crystal & space group & case & method & remark & surface energy γ [J m-2] & experiment \\
\hline
Sc3CoC4 & Immm & (010) surface, 8.6 Å film & PET-OMat-S (machine-learned potential) & - & 2.07 & - \\
Al$_4$GeO$_8$(001) slab & C2/m & thickness t = 15.2 Å & rigid-ion Morse (force field) & - & 2.41 & - \\
anatase-type ZrO$_2$(110) slab & I4$_1$/amd & thickness t = 4.2 Å & PBEsol & - & 1.79 & ZrO2 (monoclinic, P21/c): mean surface energy = 3.4 J/m² (surface enthalpy, anhydrous surface, averaged over facets, calorimetry on nanoparticles) \\
Ga$_3$AlP$_2$As$_2$(11-20) slab & R3m & thickness t = 9.8 Å & PET-OMat-S (machine-learned potential) & - & 0.67 & - \\
CoWP(001) slab & Pnma & thickness t = 6.7 Å & r²SCAN & doubtful: it includes the strain energy of another functional's geometry & 2.58 & - \\
β-Nb2N & P-31m & (11-20) surface, 10.5 Å film & PBE & - & 2.93 & - \\
Au(001) slab & Fm-3m & thickness t = 4.1 Å & PET-OMAD-S (machine-learned potential) & - & 1.24 & Au (Fm-3m): mean surface energy = 1.4 J/m² (solid-vapor) \\
In$_3$P$_2$Sb(010) slab & Imm2 & thickness t = 19.3 Å & PBEsol & - & 0.68 & - \\
BeZnO$_2$(11-20) slab & P3m1 & thickness t = 7.4 Å & PBE & - & 0.49 & - \\
Sc$_3$In$_2$N$_5$(100) slab & C2/m & thickness t = 18.6 Å & PBEsol & - & 2.92 & - \\
La$_2$SSe$_2$(11-20) slab & P-6m2 & thickness t = 7.0 Å & r²SCAN & doubtful: it includes the strain energy of another functional's geometry & 0.57 & - \\
SnGeO$_4$(010) slab & Cmmm & thickness t = 13.3 Å & PBE & - & 0.91 & - \\